r2SCAN+rVV10 run on triclinic LaN₃O₃SrTa₂ (P1, triclinic) finished: shear modulus = 97 GPa, Young's modulus = 246 GPa
r2SCAN+rVV10 run on tetragonal Cd₄Zr₃ (I4/mmm, tetragonal) finished: shear modulus = 38 GPa, Young's modulus = 100 GPa
r2SCAN run on monoclinic C₅Nb₆ finished: surface energy of the most stable facet and termination in the C-rich limit = 1.90 J/m², C-rich-limit work function ϕ of the energetically favoured termination of the easiest-to-form face = 3.66 eV
r2SCAN run on monoclinic CaHf₄O₁₂Sr₃ (Pm, monoclinic), V_Hf[0] center finished: change in net magnetic moment per vacancy = 0.00 μ_B
r2SCAN run on cubic BiMnNi (F-43m, cubic) finished: net magnetic moment μ = 1.39 μB/atom
r2SCAN+rVV10 run on wurtz-stannite AgCd₂GaS₄(110) surface finished: surface energy σ = 0.47 J/m²
r2SCAN+rVV10 run on HfMoO4 (P21/c), (011) surface finished: work function Φ = 4.87 eV
r2SCAN run on ε-Hf₃N₂(0001) surface finished: surface energy σ = 2.63 J/m²
r2SCAN run on hexagonal OSn₃Ti₅ (P6₃/mcm, hexagonal) finished: bulk elastic modulus = 129 GPa
r2SCAN run on rhombohedral P₂Sn₂Sr (R-3m, rhombohedral) finished: ΔHf = -0.60 eV per atom
r2SCAN run on cubic Co₂GaGe (Fm-3m, cubic) finished: largest local moment = 0.83 μ_B, magnetisation μ0M = 0.36 T, spin polarization ratio at the Fermi energy (absolute value) = 27 %, energy advantage of parallel spin alignment over the best alternative arrangement = 50 meV per magnetic atom
r2SCAN run on MgRh2Ge (Fm-3m) finished: average volume per atom = 13.8 Å^3/atom
r2SCAN+rVV10 run on Ca2WO5 (Pnma) finished: ΔHf = -2.98 eV per atom
HSE06 run on Cs2NaRhF6 (Fm-3m) finished: calculated direct gap Eg^dir = 4.43 eV, calculated Eg^SOC = 4.33 eV
r2SCAN run on AlC₂Ti₃ MAX phase, dilute Ag impurity finished: E_sol(Ag) = 0.58 eV, E_sol(Ag) at the solubility limit = 0.58 eV, ΔV_rel(Ag) = 2.3 Å3
HSE06 without dispersion (on r2SCAN+rVV10's structures) run on orthorhombic BrSZr (Pmmn, orthorhombic), scheme: MBD-FI, parts: layers finished: E_exf (HSE06, no dispersion) = -2.8 meV Å⁻²
r2SCAN run on metacinnabar (HgS) finished: ρ_calc = 7.42 g/cm³, formation energy ΔEcp relative to the most competing phases = 31 meV/atom, E_coh = 1.92 eV per atom, DOS at the Fermi level = 0.00 per eV per atom [lab value: density = 7.73 g/cm³ (β (black), powder), cohesive energy = 95 kcal/mol (four-coordinate structure)]
r2SCAN+rVV10 run on monoclinic SbSe₄U (P2₁/m, monoclinic) finished: average volume per atom = 26.3 Å^3/atom
the study of a defect in DD-RSH-CAM (with r2SCAN+rVV10's lattice and size correction) run on ZnIn2SnAs4 (I-42m), interstitial F finished: DD-RSH-CAM donor ionization energy = 0.61 eV, DD-RSH-CAM acceptor transition level of the defect relative to the valence band maximum = 0.09 eV, distance of the deepest charge transition level from the closer band edge, calculated with DD-RSH-CAM = 0.09 eV
r2SCAN+rVV10 run on As16S17 (P1) finished: elongation of the equilibrium crystal habit = 1.1, fraction of the Wulff shape covered by the predominant {hkl} family = 20 %
r2SCAN run on tetragonal B₂Ir₅Sc₂Zn (P4/mbm, tetragonal), no spin finished: average volume per atom = 13.3 Å^3/atom
r2SCAN run on Ba2Ca(BO3)2 (C2/m), (001) surface finished: ionization energy = 4.17 eV
r2SCAN+U run on tetragonal CoCs₂O₄Si (I-4, tetragonal) finished: bulk elastic modulus = 71 GPa
r2SCAN+rVV10 run on tetragonal As₄Si₃ (I-42m, tetragonal) finished: ρ_calc = 4.23 g/cm³, formation energy ΔEcp relative to the most competing phases = 53 meV/atom, E_coh = 3.87 eV per atom